Simulation summary

HSE06 gives a vacant O site near the interface of (001)-oriented monoclinic HfO2 on amorphous SiO2 (site 5.9 Å inside monoclinic HfO2, counted from interface 2, coordinated to 3 Hf) (remark: one site in one model; this method missed its lab check) a vertical -1→-2 transition level above the VBM of monoclinic HfO2 of 6.21 eV, a reorganization energy in the final charge state, q = -1 → -2 of 0.65 eV, a vertical -2→-1 transition level above the VBM of monoclinic HfO2 of 4.81 eV, a reorganization energy in the final charge state, q = -2 → -1 of 0.76 eV and a configuration-coordinate difference ΔQ between the -1 and -2 charge states of 2.7 amu^½ Å.